DFT results

monoclinic (P21/c) ZrO2 with La on 6.25% of the cation sites, Ga on 6.25% of the cation sites and compensating vacancies on 3.12% of the O sites, stress-free, one quasi-random Zr28La2Ga2O62 cell | HSE06 on r2SCAN+rVV10 geometries (remark: not checked against measurements; the polar phase is strongly distorted) | ΔE vs. Pca2_1 -34.2 meV per formula unit
tetragonal (P42/nmc) HfO2 with Lu on 6.25% of the cation sites and compensating vacancies on 1.56% of the O sites, stress-free, one quasi-random Hf30Lu2O63 cell | HSE06 on r2SCAN+rVV10 geometries (remark: the same calculation in r2SCAN+rVV10 missed its lab check) | ΔE vs. Pca2_1 43.8 meV per formula unit
antipolar orthorhombic (Pbca) ZrO2 with Al on 3.12% of the cation sites, Gd on 3.12% of the cation sites and compensating vacancies on 1.56% of the O sites, stress-free, one quasi-random Zr30AlGdO63 cell | DFT-LDA (remark: not checked against measurements) | ΔE vs. Pca2_1 -14.9 meV per formula unit
antipolar o-HfO₂ (Pbca) with 12.5% La cation substitution compensated by 3.12% vacancies on the O sublattice, fully relaxed, single Hf₂₈La₄O₆₂ SQS | r2SCAN+rVV10 (remark: not checked against measurements) | ΔE vs. Pca2_1 -4.0 meV per formula unit
vacancy-compensated Pb-doped ZrO₂ (monoclinic, P21/c) with 9.38% Pb on cation sites and 4.69% vacancies on O sites, fully relaxed, single Zr₂₉Pb₃O₆₁ SQS | r2SCAN meta-GGA (remark: not checked against measurements) | ΔE vs. Pca2_1 -9.3 meV per formula unit
monoclinic (P21/c) Hf0.5Zr0.5O2 with C on 3.12% of the cation sites, stress-free, one quasi-random Zr16Hf15CO64 cell | HSE06 on r2SCAN+rVV10 geometries (remark: not checked against measurements) | ΔE vs. Pca2_1 -70.0 meV per formula unit
antipolar orthorhombic (Pbca) ZrO2 with Y on 6.25% of the cation sites, Ge on 3.12% of the cation sites and compensating vacancies on 1.56% of the O sites, stress-free, one quasi-random Zr29Y2GeO63 cell | r2SCAN+rVV10 (remark: not checked against measurements) | ΔE vs. Pca2_1 -8.0 meV per formula unit
monoclinic (P21/c) Hf0.5Zr0.5O2 with Sc on 6.25% of the cation sites and Ta on 6.25% of the cation sites, stress-free, one quasi-random Hf14Zr14Sc2Ta2O64 cell | DFT-LDA (remark: not checked against measurements) | ΔE vs. Pca2_1 -45.2 meV per formula unit